r2SCAN+SOC gives a neutral Ta antisite on the Ir site (next to 12 Ir) in Ir7Ta in Fm-3m, No. 225 (simulation box of 32 atoms) an electronic density of states near the Fermi level (within about 0.4 eV) of 0.709 states/eV per atom. r2SCAN meta-GGA gives V2HfB6 in P-31m, No. 162 a length of lattice vector a of 5.266 Å and a lattice parameter c of 3.202 Å. r2SCAN meta-GGA predicts that Ni2NbSi2 in I4/mmm, No. 139 has an enthalpy of formation of -0.60 eV atom⁻¹. HSE06 hybrid DFT predicts that the (100) surface of AgInSe2 in Pna21 (14.6 Å film) has a surface energy of 0.30 J m-2.